asymmetric 25.3° tilt grain boundary about [0001], (1 -1 0 0)/(7 -4 -3 0) in hcp Ru | r²SCAN | circumradius of the largest empty Delaunay sphere through the nuclei 2.17 Å
4H-silicon carbide, H interstitial defect complexed with B on the C site, energetically preferred configuration in each charge state | DD-r²SCAN (remark: the pair may not be bound; its two charges lie on unlike sites or axes; not checked against measurements) | trap level E<sub>t</sub> − E<sub>v</sub> (0/−2) 3.01 eV | rate of change with pressure of E<sub>T</sub> − E<sub>V</sub> for the (0/-2) level 7 meV/GPa | rate of change with pressure of E<sub>C</sub> − E<sub>T</sub> for the (0/-2) level -4 meV/GPa
rhombohedral lanthanum aluminate, C interstitial defect, ground-state configuration along the migration path | r²SCAN (remark: rough, as the host's stress is far from linear; a rival form or path lies close; depends on the cell's size; not checked against measurements) | lowest principal elastic dipole moment at charge +4 and E<sub>F</sub> = E<sub>v</sub> (positive sign: defect expands the lattice) 15.9 eV | middle principal elastic dipole moment at charge +4, Fermi level at VBM (sign convention: positive expands the crystal) 24.6 eV | elastic dipole tensor, max. principal value (q = +4, E<sub>F</sub> at VBM, > 0 for expansion) 42.3 eV
hydroxyl-covered (111) facet of bixbyite-structured In<sub>2</sub>O<sub>3</sub> carrying 3.4 bridged OH groups per square nanometer, after taking up 3.4 HCl per square nanometer, 1.78 nm^2 surface supercell | r²SCAN+rVV10 (remark: a rebuilt layer, which a real surface needn't reach) | mean net atomic charge (Bader) of added H with 1 O neighbours 0.61 e | d(H-O), mean for added H bonded to 1 O 0.977 Å
[010]-tilt symmetric (301) grain boundary in WSi<sub>2</sub> (C11b structure) | LAK + Landauer transport (remark: the same calculation in r2SCAN missed its lab check on pure metals' clean boundaries; sensitive to the cell, as the crystal has few channels) | specific resistance 12.0 fΩ m² | ⟨R⟩, average electron reflection probability 60.9 % | ballistic Landauer conductance per unit area 0.05086 ×10¹⁵ S/m²
amorphous SiCN:H dielectric whose H atomic fraction is 21% (represented by Si<sub>46</sub>N<sub>32</sub>C<sub>26</sub>H<sub>28</sub>), one HF molecule, saddle-point configuration at the bottleneck of a single glass model, ring made of 9 Si, 4 C and 5 N, centered 1.35 Å from the nearest atom of the undeformed glass, closest gas–glass pair H–H at 1.80 Å | r²SCAN+rVV10 (remark: the glass is a bond-switching model; for the intact gas, which may also react with the glass) | net charge of the molecule from Bader analysis -0.07 e | molecular bond length 0.959 Å | maximum atomic displacement of the glass 0.85 Å | strain energy of the glass network 0.52 eV
complex of one oxygen vacancy and 2 hydrogen atoms near the a-Al<sub>2</sub>O<sub>3</sub>/a-InGaZn<sub>4</sub>O<sub>7</sub> interface, a-InGaZn<sub>4</sub>O<sub>7</sub> side of interface 1, d = 2.2 Å | r²SCAN (remark: one site in one model; a lower structure may be missing; not checked against measurements) | passivation energy gain relative to 2 free H atoms (positive = bound), for charge +2 both with and without the added atoms 6.16 eV
gaseous MoCpH2⁺, triplet, rearranged, cation of: (cyclopentadienyl)dihydridomolybdenum | ωB97X-D3(BJ) | stockholder (Hirshfeld) charge on Mo 0.67 e | integrated spin density on the Mo atom (Hirshfeld partitioning) 1.83
gas-phase dissociative electron attachment e⁻ + SiBr(NMe2)3 → Si(NMe2)3 + Br⁻ | r²SCAN-D4//ωB97X-D3(BJ) (remark: not checked against measurements) | thermochemical onset at 0 K 0.92 eV
diamond-cubic Ge (space group Fd-3m), In on Ge's site, charge -1, no free-carrier scattering, 1e20 defects/cm³ | HSE06 (partly with r²SCAN force constants) + T-matrix and Boltzmann transport (remark: the same calculation in r2SCAN missed its lab check on dopants that give free carriers) | phonon thermal conductivity at room temperature with the defect's mass mismatch but unchanged force constants 59.4 W/(m·K) | phonon thermal conductivity at room temperature with defect-induced force-constant changes but no mass difference 53.5 W/(m·K)
rearranged form of amorphous Si3N4 with NH2 and NH, after adsorbing 1.7 HF per nm², reaction HF(g) → HF(surface, split or whole), 1.16 nm² cell | HSE06//r²SCAN+rVV10 (remark: not checked against measurements; a rebuilt layer, which a real surface needn't reach; its edge-sharing tetrahedra may be unusually reactive; one patch of a glass that a learned potential made) | mean ΔE<sub>rxn</sub> from zero up to this coverage -2.46 eV | average reaction energy from 0.9 per nm² to this coverage -2.32 eV
bilayer α-In<sub>2</sub>Se<sub>3</sub> with AbBcA BaCcB stacking (tetrahedral sides facing away from each other), in-plane lattice strained +4% along both axes, site letters run upward, cations lowercase and anions uppercase | HSE06 on r²SCAN+rVV10 geometries (remark: not checked against measurements) | calculated band gap E<sub>g</sub> 0.91 eV